Calculated properties

* clean GaAs(001)-c(4×4)β, strained by +3.0% in its plane, neutral C atom on As's site, cell cross-section 1.35 nm² parallel to the surface: HSE06-D3(BJ)//r²SCAN+rVV10 (remark: r2SCAN+rVV10 missed its lab check; may include the trapping of the dopant's carrier) segregation energy from the eighth atomic layer to the top atomic layer (negative if favourable) -0.27 eV, segregation energy from the eighth atomic layer to the second atomic layer (a fourfold site next to two anions) (negative if favourable) -0.46 eV, segregation energy from the eighth atomic layer to the second atomic layer (a threefold site next to one anion) (negative if favourable) -0.33 eV, segregation energy from the eighth atomic layer to the sixth atomic layer (negative if favourable) 0.00 eV
* Ge(111)-H surface, neutral Bi atom on Ge's site, cell cross-section 1.25 nm² parallel to the surface: HSE06-D3(BJ)//r²SCAN+rVV10 (remark: r2SCAN+rVV10 missed its lab check) segregation energy from the eighth atomic layer to the top atomic layer (negative if favourable) 0.03 eV, segregation energy from the eighth atomic layer to the second atomic layer (negative if favourable) 0.14 eV, segregation energy from the eighth atomic layer to the third atomic layer (negative if favourable) 0.03 eV, segregation energy from the eighth atomic layer to the fourth atomic layer (negative if favourable) 0.02 eV, segregation energy from the eighth atomic layer to the top atomic layer, with that site's H gone to the gas as ½ H2 (negative if favourable) -1.59 eV